Formula, Space group, Case, Functional, Remark, Formation energy [eV/atom], observed
HfTiSe3Te, Pm, -, rVV10, -, -1.05, -
Ag2TeS2Se, Cmc21, -, LDA, doubtful: it includes the strain energy of another functional's geometry, 0.05, -
Cs2CuAuI6, I4/mmm, -, GGA-PBEsol, -, -0.90, -
Sc3Ir2Ga4, C2/m, -, HSE06, doubtful: it includes the strain energy of another functional's geometry, -0.92, -
Ti4Ru8SnGe3, Pm-3m, -, PET-MAD-S 1.6 (machine-learned potential), -, -0.75, -
CaNi2In2, C2/m, -, TM, doubtful: it includes the strain energy of another functional's geometry, -0.22, -
RbMgMnCl6, C2, -, HSE06, -, -1.69, -
Sn4Ge3C, P-43m, -, GGA-PBEsol, -, 0.35, -
Au2SnSb2, R-3m, -, GGA-PBEsol, -, -0.08, -
Cu2AgAuGa4O8, C2/m, -, GGA-PBEsol, -, -1.31, -
CsPS3, Immm, -, r²SCAN, -, -0.87, -
Ti6Ni7, R-3m, -, r2SCAN+rVV10, -, -0.37, -
SrCaZnP2, Cmc21, -, SCAN+rVV10, doubtful: it includes the strain energy of another functional's geometry, -1.14, -
LaRhNiSnSb, P4/nmm, -, LDA, doubtful: it includes the strain energy of another functional's geometry, -0.78, -
TaNbPt3S2Se8, Cm, -, r2SCAN+D3(BJ), -, -0.62, -
NbSeSI2, P-1, "atomically thin sheet, 1-layer slab", r2SCAN+rVV10, doubtful: it includes the strain energy of another functional's geometry, -0.84, -
Ta2Ir2Au, P4/mbm, -, vdW-DF3-opt2, doubtful: it includes the strain energy of another functional's geometry, -0.40, -
HfTiN, P3m1, -, HSE06, doubtful: it includes the strain energy of another functional's geometry, -1.29, -
Ag2Cd4InGaSe8, Amm2, -, r²SCAN, -, -0.64, -
Be6Hg2Mg3ZnTe12, Cm, -, HSE06, -, -0.52, -
Li8Be4Sn3Ge, P-43m, -, TM, doubtful: the cell isn't fully relaxed, -0.20, -
Zr2TaSnSe8, Pm, -, rVV10, -, -0.90, -
Pd2Sn, P-62m, -, r2SCAN+SOC, -, -0.52, -
HfZr2Se4, P1, -, GGA-PBEsol, -, -1.34, -
HgZn4S3Se2, Imm2, -, MS0, doubtful: it includes the strain energy of another functional's geometry, -0.62, -
MoPbO4, I41md, -, GGA-PBEsol, -, -1.62, "MoPbO4 (wulfenite, I41/a): formation enthalpy -1051.9 kJ/mol (298.15 K)"
Cd2Sn2PSb3, C2, -, MS-PBEl, -, -0.02, -
Rb2AgRhCl6, Fm-3m, -, PET-OMat-S (machine-learned potential), -, -1.31, -
Ta3Ni, Pm-3n, -, PET-OMat-S (machine-learned potential), -, -0.07, -
In3Ga3SeTe5, Cm, "sheet, 1 layer", LDA, doubtful: it includes the strain energy of another functional's geometry, -0.27, -
RhNi5Cu6, P2/m, -, GGA-PBEsol, -, 0.07, -
Ca3Hg2AsP3, Cm, -, PET-OMAD-S (machine-learned potential), -, -0.74, -